Calculated properties

formula, symmetry, case, theory, remark, result
Si3 Ti5, P6₃/mcm, "Ti-site Bi (Bi_{Ti}), energetically preferred site among the inequivalent ones", DFT (r2SCAN), not checked against measurements, solution energy (against bulk Bi and bulk Ti) 3.65 eV
W(110) (clean surface), -, "C atom (in C2H4; bonded to 2 H and C, and to 2 W of the surface) of the adsorbed product of the step Et* → CH2=CH2* + H* (earlier: Et is adsorbed alone), adsorbate coverage of 0.88 per nm²", RPBE ΔSCF on r2SCAN+rVV10 geometries, "its lab check passed, but had no case like this; the product may have lower forms", "core-level C 1s binding energy (from the Fermi level, calibrated to one measured line) 284.21 eV"
gaseous MgCp(SiMe3), -, name: (cyclopentadienyl)(trimethylsilyl)magnesium, r2SCAN-D4//ωB97X-D3(BJ), not checked against measurements; the ion is at best metastable, adiabatic electron affinity 0.12 eV; anion vertical detachment energy 0.61 eV
wurtzite AlN co-doped with Ti on 8.33% of cation sites and C on 8.33% of anion sites, -, "zero pressure, single Al₄₄Ti₄C₄N₄₄ SQS realization, uniform (no nucleation or domain walls) switching through the layered hexagonal structure", DFT (PBEsol), not checked against measurements, "switching barrier 141.2 meV per formula unit; energy of the reversed state relative to the start, with the dopants left in place 7.1 meV per formula unit; spontaneous polarization (half the charge switched along c) 130.5 μC/cm²"
"initially bare Al(111), then modified (added F: 14.5 per nm²)", -, "recoil ejection of AlF from the surface, kick along the outward normal to the group AlF as a whole, which has 1 Al-Al and 4 Al-F bonds to the surface and whose Al lies 1.46 Å below the highest atom, 0.83 nm² cell at 0 K, one trajectory after a recoil of 8.315 eV, the departing fragment being the kicked atoms with any ligands that hung on them, less any that have broken away", r2SCAN molecular dynamics, -, kinetic energy of the departing fragment along the normal (at 134.68 fs) 0.64 eV; kinetic energy of the departing fragment along the normal (at 170.64 fs) 0.40 eV; kinetic energy of the departing fragment along the normal (at 222.94 fs) 0.15 eV
rhombohedral perovskite LaAlO₃, -, "Hf–N complex (Hf_{Al}–N_{O}), C1 geometry, q = +2", RPBE at r2SCAN's lattice, -, bond length N-O (at the defect) 1.542 Å
"surface reaction CH₃CHNCH₃_ads → CH₃CNCH₃_ads + H_ads on CoSi₂(110), Co/Si termination", -, -, harmonic transition-state theory on rev-vdW-DF2, this method missed its lab check on barriers, "log10 of the forward rate constant in s⁻¹ (200 °C) 10.4; log10 of the forward rate constant in s⁻¹ (300 °C) 10.9; log10 of the forward rate constant in s⁻¹ (400 °C) 11.2; log10 of the backward rate constant in s⁻¹ (300 °C, per site at unit coverages) 8.8; log10 of the reaction probability per collision from the gas (300 °C) 0.0"
adsorbed CH₃ on the mixed Al/Co-terminated (110) surface of CoAl with a CH₃ precoverage of 6.6 per nm², -, cell cross-section 0.91 nm^2, RPBE//rev-vdW-DF2, the same calculation in rev-vdW-DF2 missed its lab check on clean surfaces, adsorption energy (negative if bound) -0.70 eV; change in adsorption energy from the clean surface (positive if weaker) 0.99 eV
"EtOH adsorbed on Si(111), with one F on each top Si atom", -, "coverage 0.87 × 10¹⁴ cm⁻², molecular state", ωB97M-V//r2SCAN+rVV10, not checked against measurements; an idealized termination, adsorption energy (negative if bound) -0.46 eV
the aqueous cleavage of the Si-O bond of Si(OH)3-OSi(NH2)3 (a cluster model of silicon oxynitride) by HF with H3O⁺, -, "3 further explicit waters, etchant at 1 mol/L, its parts already together, associative path", LC-ωPBE-D3(BJ)/SMD//B3LYP-D4, this method missed its lab check; the change with temperature is unreliable, "log10 of the Eyring rate per bond in s⁻¹ (80 °C, 1 mol/L of preassociated etchant) 7.8"
hydroxylated monoclinic ZrO₂(1̄11) surface (4.5 bridging OH/nm²), -, "S atom (in OS; bonded to O, and to 2 O of the surface) of reacted SOCl2 (split into OS (on O and Zr), HCl (with H from the slab, on Zr) and Cl (on Zr)), adsorbate coverage of 0.75 per nm²", r2SCAN on r2SCAN+rVV10 geometries, other products may be lower, "Bader charge of S (ground state) 2.48 e; Bader charge of S (with the core hole, counting its charge) 1.92 e; adsorbate's gain of Bader electrons with the core hole (which overstates the charge transfer) 1.03"
HBr on Si-terminated NbSi₂(101̄2) with 6.5 Br atoms per nm² preadsorbed, -, cell cross-section 1.53 nm^2, optB88-vdW//rev-vdW-DF2, the same calculation in rev-vdW-DF2 missed its lab check on clean surfaces; the surface itself rearranges, adsorption energy (negative if bound) -0.32 eV; change in adsorption energy from the clean surface (positive if weaker) -0.02 eV
substitutional Sn atom in the top layer of Ru(101̄1), -, -, rev-vdW-DF2, -, height of Sn above the clean surface's top atoms 0.49 Å; displacement of Sn from the lattice site 0.51 Å; distance from Sn to the nearest Ru 2.73 Å; Bader charge of Sn 0.35 e; largest displacement of a host atom 0.09 Å
am-HfO₂ with a surface F concentration of 6.7 at./nm², -, "F atom (bonded to B, and to Hf of the surface; one of 2 alike) of intact adsorbed BF3, adsorbate coverage of 0.84 per nm²", r2SCAN ΔSCF on r2SCAN+rVV10 geometries, "not checked against measurements; one small patch, and a learned potential made the glass; the surface is metastable, as it has a lower form", core-level F 1s binding-energy shift (relative to F bonded to B in gaseous BF3) -2.88 eV; initial-state part of the F 1s shift (relative to F bonded to B in gaseous BF3) -0.65 eV; final-state (screening) part of the F 1s shift (relative to F bonded to B in gaseous BF3) -2.23 eV
SiH₂Cl₂(ads) → SiHCl₂(ads) + H(ads) over Cl-precovered (7.2 per nm²) Ru/Si-terminated RuSi(110) of the CsCl type, -, cell cross-section 0.97 nm^2, rev-vdW-DF2, "this method missed its lab check on clean surfaces' barriers; the layer rearranges into a higher form than its reference, and a lower one may exist; an adsorbed state may be short-lived; the surface itself rearranges", reverse activation barrier from the separately adsorbed products 0.34 eV
amorphous-phase SrTiO₃, -, "reaction Sr-O + NH3 → Sr-NH2 + H-O of one molecule with one Sr-O bond, one Sr–O bond (2.54 Å, chosen for a low saddle-point energy), Sr under attack 6-fold coordinated by O, leaving O shared by 1 Ti and 3 Sr at 98°, 109° and 133° to the bond", transition-state theory on r2SCAN+rVV10, not checked against measurements; a learned potential made the glass; other bonds change too; may be several orders of magnitude too high; the search is unsure in glasses with a metal; the attacked bond doesn't fully break; no tunnelling or back reaction, "log10 of the rate constant in s⁻¹ (once the molecule is beside the bond, 25 °C) 6.0; log10 of the rate per bond in s⁻¹ (in equilibrium with the gas at 1 bar, 25 °C) 2.0"
4H-SiC, P6₃mc, "C-site Al (Al_{C}), at the k site of C, total magnetic moment 0 μ_B for q = +5 and 1 μ_B for q = +4", HISS + one-dimensional multiphonon theory with HSE06 coupling, "it has rearranged away from the named sites; an unsure charge correction; the repulsion is overstated; such values missed their lab check badly, and real capture can be far faster", direct multiphonon capture cross-section at 300 K (hole capture at charge +4) 1.1e-23 cm²
the reaction Ir(C2H4)2(Cp)* → Ir(C2H4)(Cp)* + C2H4* on Ir(211) precovered with 4.4 CO per nm², -, 1.82 nm² cell, rev-vdW-DF2, "the barrier may be far too high, as the path may not begin at the reactant's lowest pose", Ir-C distance in the transition state (breaking bond) 2.48 Å; magnitude of the transition state's imaginary frequency (rigid slab) 147 cm-1; net Bader charge on the adsorbate in the transition state -0.03 e; zero-point correction to the forward barrier 0.09 eV
near-interface V_O–F defect in the m-HfO₂(001)/a-SiO₂ stack, -, 2.0 Å into the a-SiO₂ from interface 1, DFT (r2SCAN), one site in one model; not checked against measurements, binding energy (positive if bound) relative to interstitial F 4.7 Å into the amorphous SiO2 (Fermi level at the VBM of monoclinic HfO2) 3.23 eV; binding energy (positive if bound) relative to interstitial F 4.7 Å into the amorphous SiO2 (Fermi level at mid-gap of monoclinic HfO2) 3.23 eV
N1 Nb1, P6̄m2, "O bound to the N vacancy, O coordinated by 6 Nb and 2 N, vacancy formation energy included, O referenced to O₂ gas and removed N to elemental N", RPBE on rescaled r2SCAN geometries, not checked against measurements, solution energy (without zero-point energy) -1.19 eV; solution energy (with zero-point energy from r2SCAN) -1.16 eV
aqueous species Ga(C₇H₆N₂)(OH)(H₂O)₄²⁺, -, "octahedral, singlet, ligand bound by 1 ring N, protonated at ring N; ligand, in any protonation state: benzimidazole", ωB97M-V/SMD//B3LYP-D4 with no outer waters, -, intrinsic atomic orbital charge on Ga 1.32 e; intrinsic atomic orbital charge on the benzimidazole ligand 0.35 e; intrinsic atomic orbital charge on the hydroxide ligand -0.55 e; mean intrinsic atomic orbital charge per water ligand 0.22 e; intrinsic atomic orbital charge on the most positive H 0.447 e
zincblende GaAs, -, "interstitial Ir (Irᵢ), charge +2, spin 1/2, about Cs symmetry, nucleus: Ga with 4 As at 2.44 to 2.47 Å, 4.1 Å from the atom with the most spin, mean of 2 alike", PBEsol on HSE06 geometries, the isotropic part lacks core polarization, isotropic ⁶⁹Ga hyperfine coupling a 97.9 MHz; axial ⁶⁹Ga hyperfine coupling b (A∥ = a + 2b) 6.25 MHz
c(4×4)β reconstruction of clean AlAs(001), -, "reaction InCl(g) → InCl* (adsorption of a growth species), slab area 1.28 nm² per cell", r2SCAN+rVV10, a bond of the slab itself opens, "change in the cell's outward dipole (with the molecule adsorbed, from the slab before adsorption) -0.42 e Å"
AlN(101̄0) (clean surface), -, "surface Al atom (bonded to 3 N, and to N of the adsorbate; 0.1 Å above the adsorbate-free surface's top heavy atom) beside reacted HfCp(NMe2)3 (split into C9H17HfN2 (on Al and N) and C2H6N (on Al)), adsorbate coverage of 0.59 per nm²", HSE06 ΔSCF on r2SCAN+rVV10 geometries, "its lab check passed, but had no case like this; its calibration, in a metal, may not carry over; other products may be lower", "core-level Al 2p3/2 binding energy (from the vacuum level of the adsorbate-free surface, calibrated to one measured line) 77.13 eV"